Simulation summary

At the DFT-r2SCAN level, the (012) twin boundary in MnP-type NiSi shows a shortest Ni-Ni distance of 2.42 Å, a shortest Ni-Si distance of 2.24 Å and a shortest Si-Si distance of 2.45 Å.

According to DFT-r2SCAN, the Σ3 (22-1)/(001)[1-10] asymmetric tilt grain boundary in fluorite NiSi2 has a shortest Ni-Ni distance of 2.43 Å, a shortest Ni-Si distance of 2.23 Å and a shortest Si-Si distance of 2.36 Å.